[r2SCAN] SrAgCrTe₃(010) surface (space group P2₁/m), 8.4 Å thin film: largest spin moment on one atom = 3.429 μB
[SOGGA] TiNi₄P₂ (space group P4₂/mnm): theoretical band gap = 0.00 eV
[PBEsol] Cs3KH4S2Se2 (space group P1): volume = 29.4 Å³/atom
[r2SCAN] HfRh₆SiP₃ (space group P6̄), neutral P vacancy (V_{P}), periodic cell with 33 atoms: density of states within about 0.4 eV of the Fermi level = 0.471 states/eV per atom
[PBEsol] UNi₄Sn (space group F4̄3m), Bi atom occupying a Sn lattice site (Bi_{Sn}), 1 out of 4: density of states within about 0.4 eV of the Fermi level = 1.471 states/eV per atom, spin polarisation near the Fermi level = 46.13 %, net spin moment of the cell = 3.83 μB, largest spin moment on one atom = 1.105 μB
[PBEsol] caesium hydride (CsH) (space group P6₃/mmc), (101̄0) surface, 11.2 Å thin film: surface energy = 0.18 J/m2
[r2SCAN] Mn₈N (space group Fm3̄m), P atom occupying a N lattice site (P_{N}), 1 out of 4 (remark: doubtful: the cells may be in different spin or electronic states, so their differences needn't come from the stated change): lattice constant a = 7.715 Å, mean distance from the doped site to its 6 nearest neighbours = 2.202 Å, change in volume per atom = -1.372 %
[HSE06] CaV2O6 (space group C2/c), (001) surface, 11.1 Å film: electron affinity = 3.71 eV